Simulation summary

Q: What does r²SCAN ΔSCF on r²SCAN+rVV10 geometries give for a surface O atom (bonded to Si, and to Hf of the adsorbate; 0.3 Å below the adsorbate-free surface's top heavy atom) beside the adsorbed product of the step O-HfCl3* + O → O-HfOCl2* + Cl (earlier: HfCl4 binds at O-H and loses Cl as HCl) on SiO2(101) (α-cristobalite, single SiOH: 4.9 nm⁻²) (0.61 nm⁻² coverage) (remark: its lab check passed, but had no case like this; the product may have lower forms)?
A: The O 1s binding energy (referenced to the vacuum level of the adsorbate-free surface, calibrated to one measured line) is 537.42 eV, the O 1s BE shift from the substrate signal is -0.56 eV, the initial-state O 1s chemical shift referenced to the substrate signal is 0.05 eV and the O 1s final-state shift vs. the substrate line is -0.61 eV.

Q: What does HSE06 ΔSCF on r²SCAN+rVV10 geometries give for a surface O atom (bonded to 3 Al, and to Ti of the adsorbate; 0.1 Å below the adsorbate-free surface's top heavy atom; O-Al 1.79 to 1.98 Å, O-adsorbate Ti 2.19 Å) beside intact adsorbed TiCl4 on clean α-Al2O3(0001) surface (0.73 nm⁻² coverage) (remark: its lab check passed, but had no case like this; partly dissociated, with a bond stretched by over 18%)?
A: The O 1s binding energy (referenced to the vacuum level of the adsorbate-free surface, calibrated to one measured line) is 536.02 eV and the O 1s BE shift from the substrate signal is 0.79 eV.